Calculated properties

We ran r2SCAN+rVV10 on vacancy-ordered double perovskite cesium hexabromopalladate and found that its change of the mean refractive index with pressure is 126.14 10⁻³ per GPa, its largest stress-optic coefficient is 85.9 per TPa, its largest acousto-optic figure of merit for longitudinal sound is 541.02 10⁻¹⁵ s³/kg and its largest Brillouin figure n⁷p²/ρv is 2471.6 10⁻⁹ m² s/kg.